{"formula": "MgHg4STe4(010) surface", "sg": "Imm2, no. 44", "case": "thickness t = 9.1 Å", "xc": "DFT (PBEsol)", "ionization energy [eV]": 4.96}
{"formula": "LuHCl", "sg": "R-3m, no. 166", "xc": "LDA (VWN)", "density of states within about 0.2 eV of the Fermi level [states/eV per atom]": 0.147}